DFT results

Calculations on surface-bound CH2CHCH2 on PtSi (011) in the b < a < c axis setting, Si-terminated with r²SCAN+rVV10//rev-vdW-DF2 (remark: the same calculation in rev-vdW-DF2 missed its lab check) yield a formation energy w.r.t. CH4(g) + H2(g) of 1.74 eV. With r²SCAN+rVV10, we obtain for a free-standing (111) film of 5 cation layers cut from polar orthorhombic (Pca21) HfO2 (polar axis c, at +1.5% biaxial strain, with 1 × (OH⁻ added on the positive face and H⁺ added on the negative face) per 46 Å² cell) (remark: not checked against measurements) a cation sublattice layer spacing L1–L2 (L1 at the positive face of the polarization P) of 2.886 Å, a cation sublattice layer spacing L2–L3 (L1 at the positive face of the polarization P) of 2.898 Å, a cation sublattice layer spacing L3–L4 (L1 at the positive face of the polarization P) of 2.905 Å and a cation sublattice layer spacing L4–L5 (L1 at the positive face of the polarization P) of 2.889 Å. With r²SCAN, we obtain for a Si vacancy (V_Si) near the interface of a coherent Si0.5Ge0.5 film on Si(001) (0.7 Å into the Si from interface 1, at a site bonded to 1 Ge + 3 Si, Fermi level at the VBM of Si0.5Ge0.5, against Si) (remark: one site in one model; not checked against measurements) a ΔEf, charge state +2 of 4.44 eV and a ΔEf, charge state +1 of 3.99 eV. With HISS, we obtain for an O vacancy near the interface of amorphous SiO2 on amorphous InGaZnO4 (model 2) (1.2 Å into the amorphous InGaZnO4 from interface 1, at a site bonded to 1 In + 2 Zn, Fermi level at the VBM of amorphous InGaZnO4, against O2 molecules) (remark: one site in one model; not checked against measurements) a ΔEf, charge state +1 of 1.40 eV and a ΔEf, charge state 0 of 4.06 eV. With PBE0-D3(BJ)//ωB97X-D3(BJ), we obtain for the gas-phase dissociative ionization e⁻ + MoCl3(NMe2) → MoCl2(NMe2) + Cl⁺ + 2 e⁻ (remark: not checked against measurements) a thermochemical threshold at 0 K of 16.40 eV. With r²SCAN-D4//ωB97X-D3(BJ), we obtain for e + BCl2Br → Br + BCl2+ + 2e (dissociative ionization, gas phase) (remark: not checked against measurements) a thermochemical threshold at 0 K of 11.65 eV. Calculations on gaseous CoCp(CO)(OH2) with r²SCAN-D4//PBE0-D3(BJ) (remark: a ground state's spin is unsure) yield a relative energy of the broken-symmetry singlet (triplet = 0) of 18.8 kJ/mol. Calculations on self-trapped holes (a peroxide at charge +2) in amorphous In-Ga-Zn oxide (In:Ga:Zn = 1:1:2) (on atoms within a few Å of an O site at the top of the valence band, originally bonded to Zn at 1.88 Å, Zn at 1.90 Å, Zn at 1.91 Å, Fermi level at the conduction band minimum, against the perfect film) with DD-PBE0 (remark: a learned potential made the glass; not checked against measurements, and a related check on crystals missed; a single hole may be bound too weakly; one site in one model) yield a ΔEf (charge +1) of 2.35 eV. With r²SCAN, we obtain for P at the (10-12)[1-210] symmetric tilt grain boundary in hcp Ru (most stable site, one solute atom per 0.69 nm²) a distance between the phosphorus solute and its closest ruthenium neighbor of 2.47 Å, a Bader charge of the P solute of -0.33 e and a Voronoi cell volume of the P solute of 12.4 Å3. Calculations on the gas-phase reaction Ge(OiPr)2 → Ge(OiPr) + OiPr with PBE0-D3(BJ) yield a reactant Ge-O distance to the leaving group of 1.793 Å, a total WMBO to the leaving ligand of 0.90, a reciprocal of the compliance constant of the bond that breaks of 332 N/m, a q_Bader(leaving ligand) in the reactant of -0.64 e and an electronic dissociation energy to frozen fragments of 392 kJ/mol. Calculations on the gas-phase EI fragmentation pathway RuO2I + e⁻ → RuOI + O⁺ + 2e⁻ with r²SCAN-D4//ωB97X-D3(BJ) (remark: not checked against measurements; a ground state's spin is unsure) yield a thermochemical threshold at 0 K of 19.07 eV. With PBEsol on r²SCAN geometries, we obtain for Pt on W's site in amorphous WN (mean over sites) (remark: not checked against measurements; a learned potential made the glass; some hops end in hardly any well; some hops don't start from their lowest state; sites were chosen for an easy hop of the host's atom) a jump barrier into an adjacent tungsten vacancy of 1.00 eV. With rev-vdW-DF2 on r²SCAN+rVV10 geometries, we obtain for Ni single atom on freestanding 1H-MoS2 (monolayer) with a 21.8° tilt grain boundary of 5-7 dislocation cores and Mo-Mo bonds (remark: not checked against measurements; assumes that the spin changes freely; leaving the opening costs more) a permeation barrier across the sheet, referenced to the landing site of 1.08 eV. With PBE0-D3(BJ)//ωB97X-D3(BJ), we obtain for e + TaHCl3 → H + TaCl3+ + 2e (dissociative ionization, gas phase) (remark: not checked against measurements) a thermochemical threshold at 0 K of 10.31 eV. Calculations on the etch step (*Si)2(*SiH)SiH + HCl(g) → (*Si)(*SiH)SiHCl + *SiH (HCl breaking the Si-Si back bond; biaxially strained by +2%) on Si(100)-(2×1), with one H on each dimer atom (1.23 nm² cell) with transition-state theory on HSE06-D3(BJ)//r²SCAN+rVV10 with a CCSD(T) cluster correction (remark: r2SCAN+rVV10 missed its lab check on barriers) yield a log10 reaction rate (s⁻¹ per free site, from gas, 1 Torr, 25 °C) of -18.8, a log10 reaction rate (s⁻¹ per free site, from gas, 1 Torr, 250 °C) of -9.4, a log10 reaction rate (s⁻¹ per free site, from gas, 1 Torr, 600 °C) of -4.2, a log₁₀ of the surface reaction rate constant k (s⁻¹) from the adsorbed state at 25 °C of -12.5 and a log₁₀ of the surface reaction rate constant k (s⁻¹) from the adsorbed state at 250 °C of -2.0. With rev-vdW-DF2, we obtain for nickel incorporated at one Si lattice site 3.0 Å beneath the NiSi2(111) surface (Si-terminated) a perpendicular height of nickel measured from the outermost atoms of the clean surface of -3.04 Å, a Ni offset from the lattice site of 0.01 Å, a Ni–Ni separation to the closest nickel atom of 2.48 Å, a closest nickel–silicon contact distance of 2.57 Å, a net Bader charge of Ni of -0.09 e and a largest atomic displacement in the host lattice of 0.21 Å. With HSE06 ΔSCF on r²SCAN geometries, we obtain for an Au_i center in α-quartz SiO2 [P3221] (charge +1, atom: Si with 4 O at 1.59 to 1.69 Å, 2.9 Å from the defect) (remark: such values missed their lab check; the frozen core may make Si's shifts 10 to 20% too large) a ΔBE(Si 2p) vs. defect-free bulk of 1.30 eV. With GGA-PBEsol, we obtain for tin-doped tetragonal Hf0.5Zr0.5O2 (P42/nmc) with 6.25% of cation sites taken by Sn and 3.12% of O sites empty without charge compensation (stress-free, Hf15Zr15Sn2O62 SQS supercell, one configuration) (remark: the same calculation in r2SCAN+rVV10 missed its lab check) a mean static k value at fixed strain of 43.2, a minimum principal value of the static relative permittivity tensor at fixed strain of 20.7, a median principal value of the static relative permittivity tensor, constant strain of 49.5 and a largest principal static dielectric constant at fixed strain of 59.4. With r²SCAN+rVV10, we obtain for Hf0.5Zr0.5O2 in the polar orthorhombic Pca2_1 structure with La replacing 12.5% and Si replacing 6.25% of the cations, charge-balanced by vacancies on 3.12% of the O sites (stress-free, Hf13Zr13La4Si2O62 SQS supercell, one configuration) an ECN of La of 7.3, an average bond distance of La to its bonded neighbors of 2.445 Å, an ECN of Hf of 6.2, an average bond distance of Hf to its bonded neighbors of 2.108 Å, an ECN of Zr of 6.2 and an average bond distance of Zr to its bonded neighbors of 2.132 Å. Calculations on the direct conversion of solid Co2(CO)8 into Co2(CO)8 vapor (molecular solid crystallizing in P21/m, primitive cell containing 4 formula units) with rev-vdW-DF2 (remark: this method missed its lab check on differences between like compounds) yield a ΔZPVE (solid → vapor) of -4.0 kJ/mol. Calculations on gaseous NF2Br (name: bromodifluoroamine) with ωB97X-D3(BJ) yield a zero-point energy of 0.239 eV. Calculations on anatase TiO2 co-doped with 2 Sc substituting for Ti and 2 interstitial Li per 8 formula units (space group C2/m, lowest-energy configuration sampled, fully relaxed at zero pressure, a ≤ b in the parent anatase frame, single domain, strain held fixed, 0 K) with DFT-LDA (remark: the same calculation in r2SCAN+rVV10 missed its lab check; functionals give different space groups) yield an average static dielectric constant of 60.4, a static εr (E ∥ a) of 40.2, a static permittivity εb of 120 and a c-axis static κ of 21.2. Calculations on the gas-phase reaction SiHBr3 → SiBr3 + H with ωB97M(2)//PBE0-D3(BJ) (remark: not checked against measurements) yield a reaction enthalpy ΔrH at T = 298 K of 372.3 kJ/mol. With one-shot HSE06 on r²SCAN+rVV10 orbitals and geometries, we obtain for an M-phase (P21/c) ZrO2 (011) film with 8 layers of metal ions and vacuum on both sides (clean slab with optimized in-plane lattice vectors, areas as cleaved) (remark: not checked against measurements; the k-mesh can miss a band edge) a VBM depth below the mean vacuum level of the two faces of 7.23 eV, an Eea averaged over the two sides of 1.77 eV and a computed VBM–CBM gap (counting any surface states) of 5.5 eV.